DFT results

Task: estimate the PET-OMat-S (machine-learned potential) result for Hf2Ni2AlSb in I-42d.
Answer: E_form -0.64 eV per atom

Q: What does RPA@r2SCAN give for ordered OsOBr0.5Cl1.5 in C2?
A: The E_form is -0.66 eV per atom.

Q: What does LAK give for Ru6GaGe in P-6m2?
A: The E_form is 0.07 eV per atom.

Q: What does DFT (PBEsol) give for Sr2Pd3ZnAlGa3 in Cm?
A: The E_form is -0.62 eV per atom.

Task: estimate the r2SCAN+D3(BJ)-ATM result for Zr3TaS8 in R-3m.
Answer: E_form -1.69 eV per atom

Task: estimate the r2SCAN+SOC result for Cs2GeF2Cl4 in I4/mmm (remark: doubtful: it includes the strain energy of another functional's geometry).
Answer: E_form -2.09 eV per atom

Task: estimate the DFT-LDA result for Ca2AlSi in Amm2.
Answer: E_form -0.44 eV per atom

Task: estimate the r2SCAN meta-GGA result for ZrRh in Cmcm.
Answer: E_form -0.88 eV per atom

Task: estimate the SG4 result for Cs2NbCl4Br2 in I4/mmm.
Answer: E_form -1.55 eV per atom

Task: estimate the r2SCAN meta-GGA result for LaYMg6 in P4/mmm.
Answer: E_form -0.12 eV per atom

Task: estimate the vdW-DF-cx result for ScHfTe4 in P2/m (remark: doubtful: it includes the strain energy of another functional's geometry).
Answer: E_form -0.92 eV per atom

Task: estimate the DFT-LDA result for CaBe2P2 in P-3m1 (remark: doubtful: it includes the strain energy of another functional's geometry).
Answer: E_form -0.79 eV per atom

Task: estimate the DFT-LDA result for Fe4Ni3 in R3m (remark: doubtful: it includes the strain energy of another functional's geometry).
Answer: E_form 0.11 eV per atom

Task: estimate the GAM result for La4BiSbAsTe in P-1 (remark: doubtful: it includes the strain energy of another functional's geometry).
Answer: E_form -0.94 eV per atom

Task: estimate the rMS-RPBEl result for ZrTiGe in Ima2 (remark: doubtful: it includes the strain energy of another functional's geometry).
Answer: E_form -0.68 eV per atom

Task: estimate the PET-OMat-S (machine-learned potential) result for ordered Ta0.75Nb0.25Cr2 in P-4m2.
Answer: E_form -0.11 eV per atom